First-principles data

reaction 11/2 AlH3(N(CH3)3)(g) + TaCl5(g) → Al3Ta(s) + 5/2 AlHCl2(g) + 11/2 N(CH3)3(g) + 7 H2(g) by ωB97M-V with measured sublimation enthalpies and rev-vdW-DF2's formation energy of the solid (remark: this method missed its lab check) → reaction enthalpy at 298 K -1.59 eV